formula  method  remark  result
Si(110)/AlGaAs2(112) [zincblende (110)], coincidence cell 3  r2SCAN+rVV10  not checked against measurements  VBO (Si relative to AlGaAs2) 0.04 eV; CBO (Si relative to AlGaAs2) -0.59 eV
Li2AgSb(110)/GeSe(100)  r2SCAN+rVV10 with HSE06 band edges  -  VBO (Li2AgSb relative to GeSe) 1.28 eV; CBO (Li2AgSb relative to GeSe) 0.61 eV
ZrCl2(0001)/Si2N2O(010)  r2SCAN+rVV10 with HSE06 band edges  -  VBO (ZrCl2 relative to Si2N2O) 3.37 eV; CBO (ZrCl2 relative to Si2N2O) -1.92 eV
CaP(10-10)/hexagonal MoS2(0001)  r2SCAN+rVV10 with HSE06 band edges  -  VBO (CaP relative to MoS2) 0.68 eV; CBO (CaP relative to MoS2) 0.26 eV
HfSiO4(110)/MnF2(101)  r2SCAN+rVV10 with HSE06 band edges  -  VBO (HfSiO4 relative to MnF2) -0.86 eV; CBO (HfSiO4 relative to MnF2) 1.61 eV
I-42d CuAlTe2(001) on P-4m2 CdZnTe2(001) [zincblende (100)]  r2SCAN+rVV10 with dielectric-dependent hybrid r2SCAN band edges  not checked against measurements  VBO (CuAlTe2 relative to CdZnTe2) 0.46 eV; CBO (CuAlTe2 relative to CdZnTe2) 0.88 eV
Sr3V2O8(0001)/AlInP2(100) [zincblende (110)]  r2SCAN+rVV10 with HSE06 band edges  -  VBO (Sr3V2O8 relative to AlInP2) -2.44 eV; CBO (Sr3V2O8 relative to AlInP2) 0.60 eV
Se(10-10)/In2Ge2O7(010)  r2SCAN+rVV10 with HSE06 band edges  -  VBO (Se relative to In2Ge2O7) 2.03 eV; CBO (Se relative to In2Ge2O7) -0.27 eV
C2/m As2Te3(100) on P212121 GeF2(100)  r2SCAN+rVV10 with HSE06 band edges  -  VBO (As2Te3 relative to GeF2) 2.03 eV; CBO (As2Te3 relative to GeF2) -2.44 eV
Cu2CdGeTe4(001)/ZnTe(100)  r2SCAN+rVV10 with HSE06 band edges  -  VBO (Cu2CdGeTe4 relative to ZnTe) -0.17 eV; CBO (Cu2CdGeTe4 relative to ZnTe) -1.68 eV
P63/mmc WSe2(0001) on I-42m Ag2ZnSnS4(001)  r2SCAN+rVV10 with HSE06 band edges  -  VBO (WSe2 relative to Ag2ZnSnS4) 0.15 eV; CBO (WSe2 relative to Ag2ZnSnS4) 0.24 eV
PbTe(111)/Mg3Sb2(0001)  r2SCAN+rVV10 with HSE06 band edges  -  VBO (PbTe relative to Mg3Sb2) 0.14 eV
Pm-3m KNiF3(100) on I-42m Cu2CdSnS4(001)  r2SCAN+rVV10 with HSE06 band edges  -  VBO (KNiF3 relative to Cu2CdSnS4) -1.65 eV; CBO (KNiF3 relative to Cu2CdSnS4) 3.53 eV
F-43m CuI(110) on I-42d CuAlTe2(110), fit 2  r2SCAN+rVV10  this method missed its lab check  VBO (CuI relative to CuAlTe2) 0.20 eV; CBO (CuI relative to CuAlTe2) 0.17 eV
ZnTe(110)/GeS(100)  r2SCAN+rVV10 with HSE06 band edges  -  VBO (ZnTe relative to GeS) -0.27 eV; CBO (ZnTe relative to GeS) 0.07 eV
GaSb(111)A/SrMg2As2(0001)  r2SCAN+rVV10 with HSE06 band edges  -  VBO (GaSb relative to SrMg2As2) 0.83 eV; CBO (GaSb relative to SrMg2As2) -0.42 eV